Simulation summary

## bare W(110), reaction Al(iBu)3 → C12H26Al* + H* (by C-H scission; Al(iBu)3 = triisobutylaluminium), 1.48 nm² cell, gas at 10 Pa
transition-state theory on rev-vdW-DF2//r2SCAN+rVV10 results
remark: this method missed its lab check on sticking probabilities; with estimated vibrations
log10 of the net turnover frequency in s⁻¹ at 150 °C, neglecting competing reactions: 4.3
log10 of the net turnover frequency in s⁻¹ at 250 °C, neglecting competing reactions: 4.2
log10 of the net turnover frequency in s⁻¹ at 350 °C, neglecting competing reactions: 4.2
log10 of the net turnover frequency in s⁻¹ at 450 °C, neglecting competing reactions: 4.1

## amorphous HfO2 with 6.7 OH per nm², reaction O-H* + Ru(EtCp)2 → O-Ru(EtCp)* + EtCpH (Ru(EtCp)2 = bis(ethylcyclopentadienyl)ruthenium) at a full inhibitor layer of aniline (bound by aniline + OH* → C6H6N* + H2O; 4.2 per nm²), 1.19 nm² cell, gas at 10 Pa
transition-state theory on optB88-vdW//r2SCAN+rVV10 results
remark: not checked against measurements; from a constrained structure, not a true saddle; one patch of a glass that a learned potential made; the final products' energy is unknown; with estimated vibrations
log10 of the net turnover frequency in s⁻¹ at 150 °C, neglecting competing reactions: -53.7
log10 of the net turnover frequency in s⁻¹ at 250 °C, neglecting competing reactions: -43.8
log10 of the net turnover frequency in s⁻¹ at 350 °C, neglecting competing reactions: -37.0

## methylated a-SiO<sub>2</sub> representing SiOCH, with surface densities of 2.8 nm⁻² for Si-CH<sub>3</sub> and 1.4 nm⁻² for OH, reaction C3H9Si* + H2 → C3H10Si + H* at a full inhibitor layer of (diethylamino)trimethylsilane (bound by SiMe3(NEt2) + H* → SiC3H9* + C4H11N; 0.7 per nm²), 1.45 nm² cell, gas at 10 Pa
transition-state theory on optB88-vdW//r2SCAN+rVV10 results
remark: r2SCAN+rVV10 missed its lab check on layers' densities and losses; one patch of a glass that a learned potential made; the slab may have a lower form
log10 of the net turnover frequency in s⁻¹ at 150 °C, neglecting competing reactions: -27.8
log10 of the net turnover frequency in s⁻¹ at 250 °C, neglecting competing reactions: -22.0
log10 of the net turnover frequency in s⁻¹ at 350 °C, neglecting competing reactions: -18.0
log10 of the net turnover frequency in s⁻¹ at 450 °C, neglecting competing reactions: -15.1

## amorphous Si<sub>3</sub>N<sub>4</sub> with 4.3 NH<sub>2</sub> and 4.3 NH per 100 Å² of surface, reaction N-H* + MoCl5 → N-MoCl4* + HCl at a full inhibitor layer of acetylacetone (enol) (bound by Hacac + NH2* → C5H7O2* + NH3; 3.4 per nm²), less one molecule per cell,, 1.16 nm² cell, gas at 10 Pa
transition-state theory on rev-vdW-DF2//r2SCAN+rVV10 results
remark: not checked against measurements; from a constrained structure, not a true saddle; its edge-sharing tetrahedra may be unusually reactive; one patch of a glass that a learned potential made; the slab has a lower form; the true top may be higher; with estimated vibrations
log10 of the net turnover frequency in s⁻¹ at 250 °C, neglecting competing reactions: -6.5
log10 of the net turnover frequency in s⁻¹ at 400 °C, neglecting competing reactions: -5.5
log10 of the net turnover frequency in s⁻¹ at 550 °C, neglecting competing reactions: -4.9

## amorphous Al<sub>2</sub>O<sub>3</sub> with 7.2 OH/nm², reaction [C6H6N]* + Mo(CO)6 → [C6H6N]Mo(CO)5* + CO at a full inhibitor layer of aniline (bound by aniline + OH* → C6H6N* + H2O; 4.5 per nm²), 1.11 nm² cell, gas at 10 Pa
transition-state theory on optB88-vdW//r2SCAN+rVV10 results
remark: not checked against measurements; from a constrained structure, not a true saddle; one patch of a glass that a learned potential made; the final products' energy is unknown; the slab has a lower form; with estimated vibrations
log10 of the net turnover frequency in s⁻¹ at 150 °C, neglecting competing reactions: -68.0
log10 of the net turnover frequency in s⁻¹ at 250 °C, neglecting competing reactions: -55.1
log10 of the net turnover frequency in s⁻¹ at 350 °C, neglecting competing reactions: -46.2

## Ru (0001), bare, reaction HfCp(NMe2)3 → Hf(C5H5)(NMe2)2* + NMe2* (HfCp(NMe2)3 = (cyclopentadienyl)tris(dimethylamido)hafnium) at a full inhibitor layer of ethanethiol (bound by EtSH → C2H5S* + ½ H2; 6.3 per nm²), less one molecule per cell,, 1.57 nm² cell, gas at 10 Pa
transition-state theory on r2SCAN+rVV10 results
remark: not checked against measurements; from a constrained structure, not a true saddle; the final products' energy is unknown; with estimated vibrations
log10 of the net turnover frequency in s⁻¹ at 150 °C, neglecting competing reactions: -53.2
log10 of the net turnover frequency in s⁻¹ at 250 °C, neglecting competing reactions: -44.3
log10 of the net turnover frequency in s⁻¹ at 350 °C, neglecting competing reactions: -38.3

## Mo (110), bare, reaction MoCl5 → MoCl4* + Cl* at a full inhibitor layer of trimethylamine (bound by NMe3 → C3H8N* + ½ H2; 3.3 per nm²), 1.54 nm² cell, gas at 10 Pa
transition-state theory on rev-vdW-DF2//r2SCAN+rVV10 results
remark: not checked against measurements; the inhibitors move aside, over an unknown barrier; the product can fall back, so it assumes a further step that takes 1 s; with estimated vibrations
log10 of the net turnover frequency in s⁻¹ at 250 °C, neglecting competing reactions: 1.8
log10 of the net turnover frequency in s⁻¹ at 400 °C, neglecting competing reactions: 1.4
log10 of the net turnover frequency in s⁻¹ at 550 °C, neglecting competing reactions: 1.2

## hydroxylated m-ZrO<sub>2</sub>(-111) with 4.5 bridging OH/nm², reaction Zr(NMe2)4 → Zr(NMe2)3* + NMe2* (Zr(NMe2)4 = tetrakis(dimethylamido)zirconium) at a full inhibitor layer of (dimethylamino)trimethylsilane (bound by SiMe3(NMe2) + H* → SiC3H9* + C2H7N; 3.0 per nm²), 1.33 nm² cell, gas at 10 Pa
transition-state theory on ωB97M-V//r2SCAN+rVV10 results
remark: not checked against measurements; a higher saddle may lie on the way; from a constrained structure, not a true saddle; other bonds change too; with estimated vibrations
log10 of the net turnover frequency in s⁻¹ at 150 °C, neglecting competing reactions: -38.6
log10 of the net turnover frequency in s⁻¹ at 250 °C, neglecting competing reactions: -32.8
log10 of the net turnover frequency in s⁻¹ at 350 °C, neglecting competing reactions: -28.9

## bare TiN(100), reaction HfCl4 → HfCl3* + Cl* at a full inhibitor layer of pyridine (bound by pyridine → C5H4N* + ½ H2; 4.5 per nm²), less one molecule per cell,, 1.78 nm² cell, gas at 10 Pa
transition-state theory on rev-vdW-DF2//r2SCAN+rVV10 results
remark: not checked against measurements; an unconfirmed saddle; other bonds change too; the product can fall back, so it assumes a further step that takes 1 s; with estimated vibrations
log10 of the net turnover frequency in s⁻¹ at 150 °C, neglecting competing reactions: -7.6
log10 of the net turnover frequency in s⁻¹ at 250 °C, neglecting competing reactions: -8.6
log10 of the net turnover frequency in s⁻¹ at 350 °C, neglecting competing reactions: -9.3

## Cu (111), bare, reaction RuCp2 → C10H9Ru* + H* (by C-H scission; RuCp2 = bis(cyclopentadienyl)ruthenium) at a full inhibitor layer of aniline (bound by aniline → C6H6N* + ½ H2; 5.4 per nm²), 1.48 nm² cell, gas at 10 Pa
transition-state theory on rev-vdW-DF2//r2SCAN+rVV10 results
remark: not checked against measurements; a surface atom is drawn up, over an unknown barrier; from a constrained structure, not a true saddle; the final products' energy is unknown; with estimated vibrations
log10 of the net turnover frequency in s⁻¹ at 150 °C, neglecting competing reactions: -32.7
log10 of the net turnover frequency in s⁻¹ at 250 °C, neglecting competing reactions: -26.4
log10 of the net turnover frequency in s⁻¹ at 350 °C, neglecting competing reactions: -22.1

## Cu2O(100) with 5.6 bridging OH per nm² (a model of copper's native oxide), reaction O-H* + AlMe2(OiPr) → O-AlMe(OiPr)* + CH4 (AlMe2(OiPr) = isopropoxodimethylaluminium), 1.43 nm² cell, gas at 10 Pa
transition-state theory on HSE06-D3(BJ)//r2SCAN+rVV10 results
remark: r2SCAN+rVV10 missed its lab check on sticking probabilities; includes a rearrangement of the surface; with estimated vibrations
log10 of the net turnover frequency in s⁻¹ at 150 °C, neglecting competing reactions: 4.4
log10 of the net turnover frequency in s⁻¹ at 250 °C, neglecting competing reactions: 4.3
log10 of the net turnover frequency in s⁻¹ at 350 °C, neglecting competing reactions: 4.3
log10 of the net turnover frequency in s⁻¹ at 450 °C, neglecting competing reactions: 4.3

## amorphous Ta<sub>2</sub>O<sub>5</sub> with 4.7 OH/nm², reaction [C2H3O2]* + HfCl4 → Cl* + [C2H3O2]HfCl3* at a full inhibitor layer of acetic acid (bound by AcOH + OH* → C2H3O2* + H2O; 3.9 per nm²), less one molecule per cell,, 1.27 nm² cell, gas at 10 Pa
transition-state theory on HSE06-D3(BJ)//r2SCAN+rVV10 results
remark: not checked against measurements; from a constrained structure, not a true saddle; in the adsorbed product the ligand only bridges to the surface; one patch of a glass that a learned potential made; the product can fall back, so it assumes a further step that takes 1 s; the slab has a lower form; with estimated vibrations
log10 of the net turnover frequency in s⁻¹ at 150 °C, neglecting competing reactions: -0.1
log10 of the net turnover frequency in s⁻¹ at 250 °C, neglecting competing reactions: -0.1
log10 of the net turnover frequency in s⁻¹ at 350 °C, neglecting competing reactions: -0.1

## amorphous Si<sub>2</sub>N<sub>2</sub>O with surface coverages of 1.7 nm⁻² for NH<sub>2</sub>, 3.4 nm⁻² for OH and 3.4 nm⁻² for NH, reaction N-H* + SiH3Me → N-SiH2Me* + H2 (SiH3Me = methylsilane), 1.18 nm² cell, gas at 10 Pa
transition-state theory on optB88-vdW//r2SCAN+rVV10 results
remark: r2SCAN+rVV10 missed its lab check on sticking probabilities; its edge-sharing tetrahedra may be unusually reactive; one patch of a glass that a learned potential made; the slab has a lower form; with estimated vibrations
log10 of the net turnover frequency in s⁻¹ at 150 °C, neglecting competing reactions: -12.5
log10 of the net turnover frequency in s⁻¹ at 250 °C, neglecting competing reactions: -10.1
log10 of the net turnover frequency in s⁻¹ at 350 °C, neglecting competing reactions: -8.4
log10 of the net turnover frequency in s⁻¹ at 450 °C, neglecting competing reactions: -7.2